Simulation summary

Hg(10-10) (P6/mmm) (Hg termination above Hg) was studied in DFT-r2SCAN, where its WF equals 4.30 eV. In experiments on Hg (solid, R-3m), the work function is 4.49 eV. Ba2AgSi3(011) (Fddd) (Ag termination above Si) was studied in DFT-r2SCAN, where its WF equals 2.73 eV. The (10-11) surface of Ba6PdCu (P-31c) (ending in Ba over Ba, Ba, Cu and Pd) was studied in DFT-r2SCAN, where its WF equals 2.32 eV. Within DFT-r2SCAN, La3Pd5Si(010) (Imma) (half a plane of Pd termination above La) is found to have a WF of 3.26 eV. Within DFT-r2SCAN, ThNiIn(10-10) (P-62m) (ThNiIn termination above In) is found to have a WF of 3.70 eV. Within DFT-r2SCAN, Ni4B3(110) (C2/c) (Ni termination above NiB) is found to have a WF of 4.99 eV. Within DFT-r2SCAN, the (11-20) surface of Zr5CuBi3 (P63/mcm) (ending in Bi over Zr, 2 Bi, 2 Zr and Zr4Cu2) is found to have a WF of 4.05 eV. Within DFT-r2SCAN, the (0001) surface of Sr2Pd3Ge (R-3m) (ending in Sr over 3 Pd) is found to have a WF of 2.03 eV.